Calculations on the ligand transfer F* + Zn(C2H5)2 → C2H5* + ZnF(C2H5), which hands C2H5 to a top Hf atom (originally bonded to 6 F) on HfF<sub>4</sub> in amorphous form (1.39 nm² surface cell) with r2SCAN+rVV10 (remark: one site of one small amorphous model) yield a Bader charge of the reacting F atom in the activated complex of -0.74 e, a Bader charge of the reacting Hf atom in the activated complex of 2.79 e, a Bader charge of the reacting Zn atom in the activated complex of 1.02 e and a Bader charge of the reacting C atom in the activated complex of -0.50 e. Calculations on Y-doped layered hexagonal AlN (33.3% of cation sites, layers held flat) (lattice-matched in plane to wurtzite (0001), biaxially strained by -1%, one SQS supercell (Al<sub>32</sub>Y<sub>16</sub>N<sub>48</sub>)) with r2SCAN+rVV10 (remark: not checked against measurements) yield a relative energy with respect to the wurtzite film of 388.5 meV per formula unit. With r2SCAN+rVV10 on rescaled rev-vdW-DF2 geometries, we obtain for H in place of one Mo atom 4.0 Å below the stepped Mo(321) surface (H sits at the side of the vacancy, whose formation is included) (remark: the same calculation in rev-vdW-DF2 missed its lab check on pure metals) a defect formation energy of substitutional H at Mo site, referenced to gaseous ½ H<sub>2</sub> and elemental solid Mo of 2.70 eV. Calculations on COOH* → CO<sub>2</sub>* + H* on θ-CuAl<sub>2</sub>(101) (Al/Cu-terminated) with r2SCAN+rVV10//rev-vdW-DF2 (remark: not checked against measurements) yield a Δ<sub>r</sub>E for separately adsorbed species of -0.29 eV. With r2SCAN meta-GGA, we obtain for a Ga atom (bonded to 4 O; 3.54 Å from the defect) at an O vacancy (charge +2; the missing O was bonded to 3 In; nearest metals In at 2.2 Å, In at 2.5 Å, In at 3.1 Å, Ga at 3.5 Å and In at 3.5 Å) in amorphous indium gallium zinc oxide with an atomic ratio of In:Ga:Zn = 3:1:1 (remark: such values missed their lab check; a learned potential made the glass) a C_Q (e²qQ/h) of ⁷¹Ga of -23.0 MHz and a quadrupolar asymmetry parameter η<sub>Q</sub> of 0.77. Calculations on substitutional Y in cubic diamond (carbon) (total spin moment of 0 μB in the +1 charge state and 1 μB in the 0 charge state) with DD-r2SCAN (remark: the spin is unsure; may be a broken-symmetry spin state; such values missed their lab check) yield an E<sub>em</sub> for electron capture at q = +1 (vertical, if radiative) of 4.08 eV, an E<sub>opt</sub> (vertical), electron photoionization to the conduction band from charge 0 of 4.29 eV, a vertical photoluminescence energy for hole capture at charge 0 of 1.29 eV and a vertical photoionization energy for hole emission from charge state +1 of 1.50 eV. Calculations on OH⁻ attack on a Ge(OGeH<sub>3</sub>)<sub>2</sub>(OH)-OGeH<sub>3</sub> cluster representing GeO<sub>2</sub> with Ge–O bond rupture in aqueous medium (3 extra explicit H2O, [etchant] = 1 M, associative pathway) with ωB97M-V/SMD//B3LYP-D4 (remark: this method missed its lab check; the change with temperature is unreliable) yield an overall free-energy barrier ΔG‡ (80 °C, largest climb from the reactants or any earlier minimum) of 49.0 kJ/mol and a log₁₀(k<sub>TST</sub>/s⁻¹) per bond (80 °C, [etchant] = 1 M) of 5.6. With r2SCAN on HSE06 geometries, we obtain for substitutional Mo on the Si site in 3C-silicon carbide (3C polytype, charge 0, spin 1, about Td symmetry, nucleus: Si with 4 C at 1.88 to 1.89 Å, 6.17 Å from the atom with the most spin, mean of 12 alike) a local spin population from Voronoi analysis of 0.001 electrons. With HSE06 ΔSCF on r2SCAN+rVV10 geometries, we obtain for a C atom (in C4H13N2OSn; bonded to 3 H and N; one of 4 alike) of the adsorbed product of the step O-Sn(NMe2)3* + H2O → O-Sn(NMe2)2(OH)* + HNMe2 (earlier: Sn(NMe2)4 binds at O-H and loses NMe2 as HNMe2) on OH-covered β-Ga<sub>2</sub>O<sub>3</sub>(010) (terminal hydroxyl density 5.8 nm⁻², bridging hydroxyl density 5.8 nm⁻²) (surface coverage 0.73 nm⁻²) (remark: its lab check passed, but had no case like this; the product may have lower forms) a C 1s binding energy (referenced to the vacuum level of the adsorbate-free surface, calibrated to one measured line) of 290.90 eV. Calculations on Zr on Hf's site in HfO2 (space group Pca21) (net spin 0 μB at charge 0 and 1 μB at charge -1) with DD-r2SCAN (remark: from an extrapolated curve; such barriers missed their lab check, and real ones can be far lower) yield an electron capture barrier E<sub>b</sub> (classical, CCD, initial charge state q = 0) of 0.00 eV and a nonradiative electron capture barrier in the Marcus approximation, charge state 0 before capture of 0.01 eV. Calculations on an O vacancy holding one H in amorphous In-Sn oxide (In:Sn = 9:1) with r2SCAN meta-GGA (remark: a learned potential made the glass; not checked against measurements; the RPA puts such levels lower in energy; some of its traps are shallow in r2SCAN, and may ionise in a larger cell; leaves out sites that trap nothing; at some sites another trap is over 1 eV lower) yield a spread (1σ) of the +1/-1 defect transition level over sites of 0.48 eV and a σ of ε(+1/-1) over sites, after any downhill hop at each charge of 0.53 eV. Calculations on a C atom (in a molecule with no bond to the surface; bonded to 3 H and C; one of 2 alike) of intact adsorbed HNEt2 on amorphous SiO<sub>2</sub> with 4.1 OH groups/nm² (surface coverage 0.69 nm⁻²) with r2SCAN+rVV10 (remark: one small patch, and a learned potential made the glass; the surface is metastable, as it has a lower form; at best metastable, as a reacted form is lower) yield a carbon–hydrogen bond length of 1.09 Å, a length of the C–C bond of 1.52 Å and a perpendicular height above the outermost heavy atom of the adsorbate-free substrate of -0.8 Å. With harmonic transition-state theory on rev-vdW-DF2, we obtain for the reaction Ru(acac)3* → Ru(acac)2* + acac* on Ru(10-15) precovered with 4.1 CH3 per nm² (1.69 nm² cell, acac: acetylacetonate) (remark: this method missed its lab check on clean surfaces' barriers; may be too fast, as any rise to the separated fragments isn't counted) a log10(k<sub>f</sub>/s⁻¹) at 200 °C of 10.5, a log10(k<sub>f</sub>/s⁻¹) at 300 °C of 10.7 and a log10(k<sub>f</sub>/s⁻¹) at 400 °C of 10.9. Calculations on an O atom (bonded to 1 Ga and 3 Zn; 2.79 Å from the defect) at an O vacancy with one H 4.4 Å away (charge +1; as H on metal; the missing O was bonded to 2 Ga and 1 Zn; the metals nearest to the vacant site are Ga at 1.8 Å, Ga at 2.0 Å, Zn at 2.7 Å, Zn at 2.9 Å and Zn at 3.2 Å) in amorphous InGaZnO4 (cooled at 3 K/ps) with LAK on r2SCAN geometries (remark: such values missed their lab check; a learned potential made the glass) yield an electric quadrupole coupling constant C_Q of the O-17 nucleus of 2.41 MHz. Calculations on substitutional Pt on the Zn site in MgZnSe<sub>2</sub> (space group P-4m2, No. 115) (ordered alloy) with r2SCAN+rVV10 (remark: this charge state isn't settled) yield a Pt–Se nearest-neighbour bond length for charge +1 of 2.49 Å and a platinum displacement from the lattice site in the +1 charge state of 0.01 Å. With r2SCAN with HSE06 band edges, we obtain for substitutional Hf on the Zn site in MgZn<sub>7</sub>Se<sub>8</sub> (space group F-43m, No. 216) (ordered alloy, Wyckoff position 4b coordinated by 4 Se atoms at 2.47 Å on average, using elemental reservoirs) (remark: a lower state may be missing; not checked against measurements) a defect formation energy at mid-gap of -0.06 eV and a defect charge state q (E<sub>F</sub> at midgap) of 2 e.